When C at a Σ = 13 (431)[-111] symmetric tilt GB in body-centred cubic Mo (one solute per 1.01 nm² of GB, occupying the Mo site that is most compressed) is calculated with DFT-r2SCAN (remark: this method missed its lab check), the solute binding energy relative to an interstitial site in bulk Mo, negative if bound is -0.30 eV.